Compound; Symmetry; Theory; Result
sodium tin phosphide (NaSnP); P63mc, hexagonal; r2SCAN; V/N 26 Å³/atom
Na2AlBS4; C2, monoclinic; r2SCAN; high-frequency relative permittivity 4.28